Simulation summary

formula	symmetry	method	remark	result
ScSn3C3N	Pm, monoclinic	B1WC	-	calculated energy band gap 2.43 eV
Zn2SeTe	P3m1	PET-OMAD-S (machine-learned potential)	-	formation energy per atom -0.51 eV/atom
Sr4BiTeSBr	I-4m2	rev-vdW-DF2	-	calculated energy band gap 1.12 eV
BaO4IBr	Aea2, orthorhombic	vdW-DF-C09	doubtful: it relaxed to a cell whose proportions differ from the given one's by over 8%	formation energy per atom -1.17 eV/atom